Calculated properties

We ran DFT (PBEsol) on a neutral Se-on-S antisite in a sheet of TiSSe (supercell of 36 atoms) and found that its height between the outermost atoms is 3.164 Å, its mean outward shift of the defect site's first shell of neighbours is 0.022 Å and its largest shift of a host atom is 0.026 Å.
We ran MACE-MPA-0+D3(BJ) (machine-learned potential) on In$_{4}$TeSe$_{2}$S in Pm, no. 6 and found that its volume is 30.6 Å³ per atom.
When a wurtzite GaAs(10$\bar{1}$0) slab in P6$_{3}$mc, no. 186 (13.7 Å thick layer) is calculated with CHGNet 0.3.0 (machine-learned potential), the surface energy is 0.21 J/m². When GaAs (F-43m) is measured, the surface energy is 0.73 J/m² (single crystal, (110) face, indentation bend fracture).
We ran RPBE on the (010) surface of Nb2Se3 in P21/m (6.9 Å film) and found that its density of states within about 0.2 eV of the Fermi level is 0.453 states/eV per atom.
When a β-Si$_{3}$N$_{4}$(0001) slab (7.3 Å thick layer) is calculated with PW91, the ionization potential is 5.84 eV.
When a Hg$_{2}$SSe(11$\bar{2}$0) slab in P3m1, no. 156 (8.5 Å thick layer) is calculated with DFT (PBEsol), the surface energy is 0.18 J/m².
When a (001) surface slab of WMo$_{2}$Si$_{6}$ (~10 Å thick ({100} of the parent tetragonal lattice), outermost Mo replaced by Ta) is calculated with DFT (PBEsol), the mean distance to the nearest neighbour is 2.589 Å, the height between the outermost atoms is 8.022 Å and the distance from a replaced site to the nearest atom of the rest of the film is 2.617 Å.
We ran WC on the (001) surface of TaNb2Al9 in Immm (11.5 Å film) and found that its work function is 4.12 eV.
When a (0001) surface slab of Zr$_{3}$Al (~10 Å thick) is calculated with DFT-LDA, the work function is 4.24 eV.
When a NiSi$_{2}$(100) slab in I4/mcm, no. 140 (8.2 Å thick layer) is calculated with DFT (PBEsol), the density of states within about 0.2 eV of the Fermi level is 0.407 states/eV per atom.
When L10 NiPd is calculated with PET-OMat-S (machine-learned potential), the lowest optical phonon at the zone centre (negative if imaginary) is 180.5 cm⁻¹.
We ran HSE06@PBE on a (10-10) film of InAs (about 8 Å thick) and found that its calculated band gap is 1.28 eV.
We ran PBE+D3(BJ) on substitutional Br on the Te site (3-fold site) in PtPdTe$_{2}$S$_{2}$ in Pm, no. 6 (1-in-8 replacement) and found that its substitution energy is 0.15 eV.
When a MgMnGe(100) slab in P4/nmm, no. 129 (5.8 Å thick layer) is calculated with RPBE (remark: doubtful: it includes the strain energy of another functional's geometry), the surface energy is 1.10 J/m².
We ran optB88-vdW on Si$_{2}$GeSn in P3m1, no. 156 and found that its density of states within about 0.4 eV of the Fermi level is 0.052 states/eV per atom.
When ThCr2Si2-type BaRh2As2 in I4/mmm is calculated with DFT (PBE) (remark: doubtful: it includes the strain energy of another functional's geometry), the formation energy is -0.77 eV per atom.
When Y2CdP2Br2 in R3m is calculated with DFT (PBE), the formation energy is -1.17 eV per atom.
When BaSrTi$_{2}$O$_{6}$ in Fm$\bar{3}$m, no. 225 is calculated with MACE-MPA-0 (machine-learned potential), the volume is 12.7 Å³ per atom.
We ran DFT-LDA on CaIn2Si2 in P4mm and found that its density of states within about 0.4 eV of the Fermi level is 0.199 states/eV per atom.
When a MgBC(11$\bar{2}$0) slab in P$\bar{6}$m2, no. 187 (8.5 Å thick layer) is calculated with PW91, the density of states within about 0.2 eV of the Fermi level is 0.248 states/eV per atom.
When the (001) surface of FeTi2S4 in C2/m (5.0 Å film) is calculated with DFT (PBEsol) (remark: doubtful: it includes the strain energy of another functional's geometry), the surface energy is 1.68 J/m².
We ran DFT (PBE) on TiGeSb in P4/nmm, no. 129 and found that its density of states within about 0.4 eV of the Fermi level is 0.449 states/eV per atom.
We ran PBE+D3(BJ) on a free-standing 2D crystal of SrHfTe$_{6}$ in Amm2, no. 38 (1 ML) and found that its formation energy is -0.58 eV per atom.
We ran HSE06@PBE on an alpha-PbO2-type SnO$_{2}$(100) slab (4.8 Å thick layer) and found that its electron affinity is 6.42 eV. Measurements on SnO2 (P42/mnm) find an electron affinity of 4.9 eV.
When a diamond cubic Si(111) slab (18.8 Å film with H-terminated surfaces) is calculated with HSE06@PBE, the calculated smallest direct gap is 2.352 eV. In the lab, bulk Si (diamond, Fd-3m) shows a smallest direct gap of 3.4 eV (approximate).
We ran WC on a Ge$_{4}$Si(100) slab in C2/m, no. 12 (5.8 Å film with H-terminated surfaces) and found that its electron affinity is 3.28 eV.
We ran PBE+D3(BJ) on a free-standing 2D crystal of InS in P6$_{3}$/mmc, no. 194 (1 ML) and found that its mean distance to the nearest neighbour is 2.537 Å, its height between the outermost atoms is 5.190 Å and its lattice constant a is 3.875 Å.
When the (11-20) surface of MgGeN2 in P3m1 (8.0 Å film) is calculated with HSE06@PBE, the ionization potential is 5.81 eV.
When a Ge$_{3}$C(11$\bar{2}$0) slab in P3m1, no. 156 (7.3 Å thick layer) is calculated with DFT (PBE), the electron affinity is 4.28 eV.
We ran DFT (PBE) on a Hf$_{3}$TiC$_{2}$N$_{2}$(110) slab in P4mm, no. 99 (11.4 Å thick layer) and found that its density of states within about 0.2 eV of the Fermi level is 0.227 states/eV per atom.
We ran SevenNet-0 (machine-learned potential) on Be$_{6}$P$_{2}$BiAs in Fmm2, no. 42 and found that its volume is 15.0 Å³ per atom.
When an Al$_{2}$PAs(11$\bar{2}$0) slab in R3m, no. 160 (7.9 Å thick layer) is calculated with WC, the electron affinity is 4.50 eV.